Calculated properties

PBE run on fcc copper finished: density of states within about 0.4 eV of the Fermi level = 0.286 states/eV per atom
PBEsol run on tetragonal Ge1 Hf2 Si1 V2 (P4mm), Mo_V, 1 in every 8 substituted finished: density of states within about 0.4 eV of the Fermi level = 0.440 states/eV per atom
PBE run on trigonal Al2 Ga2 N3 P1 (P3m1), v_Ga^× (4-fold site), 32-atom simulation cell (remark: doubtful) finished: density of states within about 0.4 eV of the Fermi level = 0.209 states/eV per atom
LDA run on cubic strontium iridium phosphide (SrIrP) (P2_13), As_P, As doping level: 25% finished: density of states within about 0.4 eV of the Fermi level = 0.245 states/eV per atom
PBE run on AlB2-type zirconium diboride, Ta_Zr, 1 in every 8 substituted finished: density of states within about 0.4 eV of the Fermi level = 0.143 states/eV per atom
r2SCAN run on rhombohedral C1 Ge3 Si4 (R3m), v_Si^× (site 3 of 4), 32-atom simulation cell finished: density of states within about 0.4 eV of the Fermi level = 0.179 states/eV per atom
GFN1-xTB (tight binding) run on orthorhombic niobium molybdenum selenide (NbMo3Se8) (Pmm2) (remark: doubtful: it relaxed to a cell whose proportions differ from the given one's by over 8%) finished: density of states within about 0.4 eV of the Fermi level = 0.380 states/eV per atom
r2SCAN run on trigonal Ru-Ir-Co compound RuIrCo (P3m1), Ru_Co^×, 27-atom simulation cell finished: density of states within about 0.4 eV of the Fermi level = 1.038 states/eV per atom, spin polarisation near the Fermi level = -15.01 %, largest spin moment on one atom = 1.770 μB
LDA run on trigonal C4 Ge4 Si7 Sn1 (P3m1) finished: density of states within about 0.4 eV of the Fermi level = 0.127 states/eV per atom
PBE run on triclinic Ni-Al compound NiAl7 (P-1), v_Al^× (next to 11 Al and 1 Ni), 32-atom simulation cell finished: density of states within about 0.4 eV of the Fermi level = 0.418 states/eV per atom
PBEsol run on Nb2SC MAX phase (P63/mmc), neutral C vacancy, 32-atom cell finished: density of states within about 0.4 eV of the Fermi level = 0.422 states/eV per atom
PBEsol run on FeB-type HfSi (Pnma), Nb substituting for Hf, 25% Nb finished: density of states within about 0.4 eV of the Fermi level = 0.364 states/eV per atom
PBEsol run on rhombohedral tin germanide (SnGe7) (R3m), v_Ge^× (site 1 of 7), 32-atom simulation cell finished: density of states within about 0.4 eV of the Fermi level = 0.209 states/eV per atom
BLYP run on hexagonal pentatantalum trisilicide, v_Si^×, 32-atom simulation cell finished: density of states within about 0.4 eV of the Fermi level = 0.639 states/eV per atom
PBEsol run on cubic Co-Ru-Al compound CoRuAl2 (Fm-3m), v_Ru^×, 32-atom simulation cell (remark: doubtful) finished: density of states within about 0.4 eV of the Fermi level = 0.533 states/eV per atom
GFN1-xTB (tight binding) run on MoSi4C5 (P3m1) finished: density of states within about 0.4 eV of the Fermi level = 0.342 states/eV per atom